Computed values

r²SCAN run on Mn4RhS8 (manganese rhodium sulfide) in C2/m finished: magnetization M = 0.00 μB/atom